amorphous In-Ga-Zn oxide (In:Ga:Zn = 2:1:1), O atom (bonded to 2 In and 1 Ga at 1.82 to 2.17 Å) (the higher in coupling of 2 such), defect-free, quenched sample 5
functional: HSE06 on r2SCAN geometries
remark: such values missed their lab check; a learned potential made the glass
¹⁷O quadrupole coupling constant (C_Q): 5.13 MHz

low-density a-InGaZnO4 (ρ = 5.24 g/cm³), O atom (bonded to 3 In and 1 Ga; 2.37 Å from the defect) at an O vacancy (charge +2; the missing O was bonded to 2 In and 1 Ga; nearest metals In at 2.4 Å, Ga at 2.5 Å, In at 2.6 Å, Ga at 3.2 Å and In at 3.4 Å)
functional: r2SCAN meta-GGA
remark: such values missed their lab check; a learned potential made the glass
¹⁷O quadrupole coupling constant (C_Q): 0.75 MHz
electric-field-gradient (EFG) asymmetry η: 0.83

a-InGaZnO (In:Ga:Zn = 5:1:3), O atom (bonded to 2 In and 2 Zn; 2.70 Å from the defect) at an O vacancy (charge 0; the missing O was bonded to 2 In and 1 Zn; nearest metals In at 1.4 Å, In at 2.1 Å, Zn at 2.2 Å, In at 3.2 Å and Zn at 3.3 Å)
functional: HSE06 on r2SCAN geometries
remark: such values missed their lab check; a learned potential made the glass
¹⁷O quadrupole coupling constant (C_Q): 3.37 MHz

amorphous In-Ga-Zn oxide (In:Ga:Zn = 2:1:2), O atom (bonded to 1 In, 1 Ga and 1 Zn; 2.68 Å from the defect) at an O vacancy holding one H (charge +1; as H on metal; the missing O was bonded to 3 In and 1 Zn; nearest metals Zn at 1.8 Å, In at 2.2 Å, In at 2.4 Å, In at 2.6 Å and In at 3.2 Å)
functional: r2SCAN meta-GGA
remark: such values missed their lab check; a learned potential made the glass
¹⁷O quadrupole coupling constant (C_Q): 4.99 MHz
electric-field-gradient (EFG) asymmetry η: 0.37

a-InGaZnO (In:Ga:Zn = 1:4:1), O atom (bonded to 3 Ga; to 3 Ga and 1 Zn without the defect; 2.71 Å from the defect) at an O vacancy (charge +2; the missing O was bonded to 1 In and 2 Ga; nearest metals Ga at 2.6 Å, In at 2.7 Å, Ga at 3.1 Å, Ga at 3.3 Å and Zn at 3.4 Å)
functional: HSE06 on r2SCAN geometries
remark: such values missed their lab check; a learned potential made the glass; includes a lasting rearrangement of the glass
¹⁷O quadrupole coupling constant (C_Q): 6.06 MHz

a-Ga2O3, O atom (bonded to 3 Ga at 1.88 to 1.96 Å), defect-free, melt-quenched sample 3
functional: HSE06 on r2SCAN geometries
remark: such values missed their lab check; a learned potential made the glass
¹⁷O quadrupole coupling constant (C_Q): 6.29 MHz

a-InGaZnO (In:Ga:Zn = 5:1:6), O atom (bonded to 2 In and 1 Zn; to 2 In and 2 Zn without the defect; 3.36 Å from the defect) at an O vacancy (charge 0; the missing O was bonded to 1 In and 3 Zn; nearest metals In at 1.5 Å, Zn at 1.5 Å, Zn at 2.4 Å, Zn at 2.9 Å and In at 3.5 Å)
functional: HSE06 on r2SCAN geometries
remark: such values missed their lab check; a learned potential made the glass; it may ionize in a larger cell
¹⁷O quadrupole coupling constant (C_Q): 2.92 MHz

a-In2O3, O atom (bonded to 3 In; 2.92 Å from the defect) at an O vacancy holding one H (charge -1; as H on metal; the missing O was bonded to 3 In; nearest metals In at 1.8 Å, In at 1.9 Å, In at 2.2 Å, In at 3.5 Å and In at 3.5 Å)
functional: LAK on r2SCAN geometries
remark: such values missed their lab check; a learned potential made the glass; it may ionize in a larger cell; metals trap two of the electrons, and in HSE06 such forms are almost never as stable as charge +1
¹⁷O quadrupole coupling constant (C_Q): 4.80 MHz

amorphous InZnO_x (In/Zn = 1/1), O atom (bonded to 2 In and 2 Zn; 3.74 Å from the defect) at an O vacancy (charge 0; the missing O was bonded to 3 In and 1 Zn; nearest metals In at 2.0 Å, In at 2.4 Å, Zn at 2.6 Å, In at 2.8 Å and Zn at 3.4 Å)
functional: LAK on r2SCAN geometries
remark: such values missed their lab check; a learned potential made the glass
¹⁷O quadrupole coupling constant (C_Q): -1.07 MHz

amorphous InZnO_x (In/Zn = 1/3), O atom (bonded to 1 In and 3 Zn at 1.93 to 2.10 Å), defect-free, melt-quenched sample 1
functional: HSE06 on r2SCAN geometries
remark: such values missed their lab check; a learned potential made the glass
¹⁷O quadrupole coupling constant (C_Q): -1.98 MHz

a-InGaZnO (In:Ga:Zn = 1:3:2), O atom (bonded to 3 Ga and 1 Zn; 2.55 Å from the defect) at an O vacancy (charge +2; the missing O was bonded to 3 Ga; nearest metals Ga at 2.3 Å, Ga at 2.6 Å, Ga at 2.8 Å, Ga at 2.8 Å and Zn at 2.9 Å)
functional: r2SCAN meta-GGA
remark: such values missed their lab check; a learned potential made the glass
¹⁷O quadrupole coupling constant (C_Q): 2.29 MHz
electric-field-gradient (EFG) asymmetry η: 0.76

a-InGaZnO (In:Ga:Zn = 1:1:4), O atom (bonded to 4 Zn; 3.47 Å from the defect) at an O vacancy (charge 0; the missing O was bonded to 4 Zn; nearest metals Zn at 1.5 Å, Zn at 1.8 Å, Zn at 1.9 Å, Zn at 3.2 Å and Zn at 3.3 Å)
functional: r2SCAN meta-GGA
remark: such values missed their lab check; a learned potential made the glass; the sign means little, as η is near 1
¹⁷O quadrupole coupling constant (C_Q): 1.33 MHz
electric-field-gradient (EFG) asymmetry η: 0.90

amorphous InGaO_x (In/Ga = 1/5), O atom (bonded to 3 Ga; 2.64 Å from the defect) at an O vacancy (charge +2; the missing O was bonded to 3 Ga; nearest metals Ga at 2.0 Å, Ga at 2.2 Å, Ga at 2.3 Å, Ga at 3.2 Å and Ga at 3.9 Å)
functional: HSE06 on r2SCAN geometries
remark: such values missed their lab check; a learned potential made the glass
¹⁷O quadrupole coupling constant (C_Q): 6.65 MHz

amorphous InGaO_x (In/Ga = 3/1), O atom (bonded to 2 In and 1 Ga; 3.05 Å from the defect) at an O vacancy holding two H (charge +2; as one H on metal and a hydroxyl; the missing O was bonded to 1 In and 2 Ga; nearest metals Ga at 1.7 Å, Ga at 2.2 Å, In at 2.4 Å, In at 3.2 Å and Ga at 3.4 Å)
functional: LAK on r2SCAN geometries
remark: such values missed their lab check; a learned potential made the glass; includes a lasting rearrangement of the glass
¹⁷O quadrupole coupling constant (C_Q): 4.12 MHz

amorphous GaZnO_x (Ga/Zn = 1/1), O atom (bonded to 2 Ga and 2 Zn; to 2 Ga and 1 Zn without the defect; 2.69 Å from the defect) at an O vacancy (charge +2; the missing O was bonded to 1 Ga and 3 Zn; nearest metals Zn at 2.0 Å, Zn at 2.3 Å, Zn at 2.5 Å, Ga at 3.2 Å and Ga at 3.2 Å)
functional: HSE06 on r2SCAN geometries
remark: such values missed their lab check; a learned potential made the glass; includes a lasting rearrangement of the glass
¹⁷O quadrupole coupling constant (C_Q): 3.02 MHz

amorphous GaZnO_x (Ga/Zn = 1/2), O atom (bonded to 1 Ga and 2 Zn; 3.07 Å from the defect) at interstitial H (charge +1; as a hydroxyl; nearest metals Ga at 2.4 Å, Zn at 2.5 Å, Zn at 2.6 Å, Ga at 2.8 Å and Zn at 3.1 Å)
functional: r2SCAN meta-GGA
remark: such values missed their lab check; a learned potential made the glass
¹⁷O quadrupole coupling constant (C_Q): 5.03 MHz
electric-field-gradient (EFG) asymmetry η: 0.18

a-InGaZnO (In:Ga:Zn = 4:2:3), O atom (bonded to 2 In, 1 Ga and 1 Zn; 3.23 Å from the defect) at interstitial H (charge +1; as a hydroxyl; nearest metals Zn at 2.3 Å, In at 2.6 Å, In at 2.6 Å, Zn at 2.6 Å and In at 3.0 Å)
functional: HSE06 on r2SCAN geometries
remark: such values missed their lab check; a learned potential made the glass; the structure isn't a minimum in HSE06; includes a lasting rearrangement of the glass
¹⁷O quadrupole coupling constant (C_Q): -3.84 MHz

amorphous GaZnO_x (Ga/Zn = 2/1), O atom (bonded to 4 Ga; 3.64 Å from the defect) at interstitial H (charge -1; as a hydroxyl; nearest metals Ga at 2.4 Å, Ga at 2.4 Å, Ga at 2.5 Å, Ga at 2.5 Å and Ga at 2.6 Å)
functional: LAK on r2SCAN geometries
remark: such values missed their lab check; a learned potential made the glass; metals trap two of the electrons, and in HSE06 such forms are almost never as stable as charge +1
¹⁷O quadrupole coupling constant (C_Q): 4.09 MHz

a-InGaZnO (In:Ga:Zn = 1:2:1), O atom (bonded to 1 Ga and 3 Zn at 1.86 to 2.14 Å), defect-free, melt-quenched sample 1
functional: r2SCAN meta-GGA
remark: such values missed their lab check; a learned potential made the glass
¹⁷O quadrupole coupling constant (C_Q): -2.44 MHz
electric-field-gradient (EFG) asymmetry η: 0.51

amorphous InZnO_x (In/Zn = 1/5), O atom (bonded to 1 In and 3 Zn; 3.03 Å from the defect) at interstitial H (charge -1; as a hydroxyl; nearest metals In at 2.3 Å, Zn at 2.4 Å, Zn at 2.5 Å, Zn at 2.5 Å and Zn at 2.6 Å)
functional: LAK on r2SCAN geometries
remark: such values missed their lab check; a learned potential made the glass; metals trap two of the electrons, and in HSE06 such forms are almost never as stable as charge +1
¹⁷O quadrupole coupling constant (C_Q): -1.46 MHz